First-principles data

r2SCAN meta-GGA predicts that a Zn atom (bonded to 4 O at 1.96 to 2.08 Å) in amorphous InGaZnO4 (defect-free, melt-quenched sample 5) (remark: such values missed their lab check; a learned potential made the glass) has a ⁶⁷Zn NQCC (C_Q) of -18.4 MHz and a quadrupole asymmetry parameter η of 0.83.